{"compound": "SiSn", "space_group": "R3m, No. 160", "system": "(0001) biaxial strain, ε = -0.5%", "method": "DFT-PBEsol", "density of states within about 0.2 eV of the Fermi level [states/eV per atom]": 0.139, "mean in-plane stress, positive in tension [GPa]": -0.593}
{"compound": "ScB2N3", "space_group": "Amm2, No. 38", "method": "rev-vdW-DF2", "hole mass (harmonic mean over directions) [m_e]": 0.900}